Calculated properties

RPBE//rev-vdW-DF2 gives the reaction SiHI3* → SiHI2* + I* on Si-terminated CoSi2(111) (remark: the reactant is unbound in this method, so this means little) an E<sub>TS</sub> − E<sub>IS</sub>, with the adsorbed reactant as initial state of 0.59 eV.

RPBE//rev-vdW-DF2 gives the O<sub>2</sub>(a) → 2 O(a) step on a Mo<sub>5</sub>Si<sub>3</sub>(110) slab with Si termination (remark: it probably has a faster way to split) an E<sub>TS</sub> − E<sub>IS</sub>, with the adsorbed reactant as initial state of 0.05 eV and an apparent activation barrier, referenced to the gas-phase reactant of -2.14 eV.

RPBE//rev-vdW-DF2 gives *Al(C<sub>2</sub>H<sub>5</sub>)Cl<sub>2</sub> → *Al(C<sub>2</sub>H<sub>5</sub>)Cl + *Cl on theta-CuAl<sub>2</sub>(001) (Al-terminated) an E<sub>TS</sub> − E<sub>IS</sub>, with the adsorbed reactant as initial state of 0.21 eV and an apparent activation barrier, referenced to the gas-phase reactant of -0.64 eV.

RPBE//rev-vdW-DF2 gives Si<sub>3</sub>H<sub>8</sub>* → SiH<sub>3</sub>SiH<sub>2</sub>* + SiH<sub>3</sub>* on Si-terminated C54-TiSi<sub>2</sub>(111) (remark: an earlier saddle may be higher; it probably has a faster way to split; the reactant is unbound in this method, so this means little) an E<sub>TS</sub> − E<sub>IS</sub>, with the adsorbed reactant as initial state of 0.31 eV.

RPBE//rev-vdW-DF2 gives *CH<sub>3</sub>NC(CH<sub>2</sub>)NCH<sub>2</sub> → *CH<sub>3</sub>NC(CH<sub>2</sub>)NCH + *H over Ru(10-11) an E<sub>TS</sub> − E<sub>IS</sub>, with the adsorbed reactant as initial state of 0.55 eV.

RPBE//rev-vdW-DF2 predicts that the reaction SiClOC(CH3)(CHC(CH3)(O))* → acac* + SiCl* on Sc/Si-terminated ScSi(010) (axes c < a < b) (acac: acetylacetonate) (remark: the program warned about an electronic state; the path may rise further; only an estimate, as no saddle converged; further bonds break past the saddle) has an E<sub>TS</sub> − E<sub>IS</sub>, with the adsorbed reactant as initial state of 0.00 eV.

optB88-vdW//rev-vdW-DF2 gives the reaction AlH(EtCp)* → AlH* + (EtCp)* on Al-terminated RuAl(100) (remark: the same calculation in rev-vdW-DF2 missed its lab check; DFT didn't follow the whole path) an E<sub>TS</sub> − E<sub>IS</sub>, with the adsorbed reactant as initial state of 0.41 eV.

rev-vdW-DF2 predicts that the reaction CH3CH* → CH3C* + H* on Si-terminated ZrSi2(021) (axes c < a < b) (remark: this method missed its lab check) has an E<sub>TS</sub> − E<sub>IS</sub>, with the adsorbed reactant as initial state of 0.72 eV.

RPBE//rev-vdW-DF2 predicts that the conversion of adsorbed MoO(NH)(OH) to adsorbed MoO(H<sub>2</sub>O)N on Mo/N-terminated β-Mo<sub>2</sub>N(001) has an E<sub>TS</sub> − E<sub>IS</sub>, with the adsorbed reactant as initial state of 1.42 eV.

rev-vdW-DF2 gives the reaction MoH2(Cp)* → MoH2* + (Cp)* on Mo(110) (remark: this method missed its lab check) an E<sub>TS</sub> − E<sub>IS</sub>, with the adsorbed reactant as initial state of 0.39 eV.

optB88-vdW//rev-vdW-DF2 predicts that the reaction CHCHC* → CHC* + CH* on Si-terminated PtSi(011) (axes b < a < c) (remark: the same calculation in rev-vdW-DF2 missed its lab check) has an E<sub>TS</sub> − E<sub>IS</sub>, with the adsorbed reactant as initial state of 2.01 eV.

r2SCAN+rVV10//rev-vdW-DF2 gives the reaction AlH3(N(CH3)3)* → AlH2(N(CH3)3)* + H* on Al/Ni-terminated NiAl(110) precovered with 1.2 acac per nm² (1.64 nm² cell, acac: acetylacetonate) (remark: the same calculation in rev-vdW-DF2 missed its lab check on clean surfaces' barriers) an E<sub>TS</sub> − E<sub>IS</sub>, with the adsorbed reactant as initial state of 0.02 eV and an apparent activation barrier, referenced to the gas-phase reactant of -2.18 eV.

rev-vdW-DF2 gives CH<sub>3</sub>C(CH<sub>2</sub>)(CH<sub>3</sub>)N(a) → CH<sub>3</sub>C(CH<sub>3</sub>)N(a) + CH<sub>2</sub>(a) at the Si-terminated TaSi<sub>2</sub>(10-12) surface (remark: this method missed its lab check; the barrier may be far too high, as the path may not begin at the reactant's lowest pose) an E<sub>TS</sub> − E<sub>IS</sub>, with the adsorbed reactant as initial state of 1.38 eV.

RPBE//rev-vdW-DF2 gives the decomposition of the NO adsorbate to N and O adatoms on mixed Al/Co-terminated CoAl(110) an E<sub>TS</sub> − E<sub>IS</sub>, with the adsorbed reactant as initial state of 0.59 eV.

r2SCAN+rVV10//rev-vdW-DF2 gives CH<sub>3</sub>NCH* → CH<sub>2</sub>NCH* + H* on the N-terminated ε-TaN(10-11) surface (remark: the same calculation in rev-vdW-DF2 missed its lab check) an E<sub>TS</sub> − E<sub>IS</sub>, with the adsorbed reactant as initial state of 1.21 eV.

r2SCAN+rVV10//rev-vdW-DF2 predicts that *NH<sub>2</sub>NH → *NH<sub>2</sub>N + *H on the N/Ti-terminated TiN(100) facet (remark: the same calculation in rev-vdW-DF2 missed its lab check) has an E<sub>TS</sub> − E<sub>IS</sub>, with the adsorbed reactant as initial state of 1.52 eV.

RPBE//rev-vdW-DF2 predicts that the reaction WO2* → WO* + O* on Si-terminated tetragonal WSi2(112) (remark: the surface itself rearranges) has an E<sub>TS</sub> − E<sub>IS</sub>, with the adsorbed reactant as initial state of 1.36 eV.

r2SCAN+rVV10//rev-vdW-DF2 predicts that CH<sub>3</sub>CH<sub>2</sub>CH<sub>2</sub>* → CH<sub>3</sub>CH<sub>2</sub>CH* + H* on the Si-terminated tetragonal MoSi<sub>2</sub>(112) surface (remark: the same calculation in rev-vdW-DF2 missed its lab check; the barrier may be too low, as DFT didn't follow the whole path) has an E<sub>TS</sub> − E<sub>IS</sub>, with the adsorbed reactant as initial state of 1.48 eV.

r2SCAN+rVV10//rev-vdW-DF2 gives the reaction Ni(acac)* → Ni(CH3C(O)CHC(CH2)O)* + H* on Si-terminated NiSi2(111) (acac: acetylacetonate) (remark: the same calculation in rev-vdW-DF2 missed its lab check; the barrier may be far too high, as the path may not begin at the reactant's lowest pose) an E<sub>TS</sub> − E<sub>IS</sub>, with the adsorbed reactant as initial state of 1.23 eV.

RPBE//rev-vdW-DF2 gives the reaction Si2* → 2 Si* on Si-terminated Mo3Si(110) an E<sub>TS</sub> − E<sub>IS</sub>, with the adsorbed reactant as initial state of 0.45 eV.

optB88-vdW//rev-vdW-DF2 gives *CFO → *CF + *O over Rh(111) (remark: the same calculation in rev-vdW-DF2 missed its lab check) an E<sub>TS</sub> − E<sub>IS</sub>, with the adsorbed reactant as initial state of 1.57 eV.

RPBE//rev-vdW-DF2 gives CH<sub>3</sub>NCH<sub>2</sub>* → CH<sub>3</sub>NCH* + H* on Si-terminated HfSi(210) (b < c < a) an E<sub>TS</sub> − E<sub>IS</sub>, with the adsorbed reactant as initial state of 0.65 eV and an apparent activation barrier, referenced to the gas-phase reactant of 0.01 eV.

RPBE//rev-vdW-DF2 gives splitting of CHNH* into CH* + NH* on the mixed aluminum/iridium-terminated IrAl(110) surface an E<sub>TS</sub> − E<sub>IS</sub>, with the adsorbed reactant as initial state of 1.34 eV.

r2SCAN+rVV10//rev-vdW-DF2 gives *CH<sub>3</sub>NCH → *CH<sub>3</sub>NC + *H over Cu(111) (remark: the same calculation in rev-vdW-DF2 missed its lab check) an E<sub>TS</sub> − E<sub>IS</sub>, with the adsorbed reactant as initial state of 0.98 eV.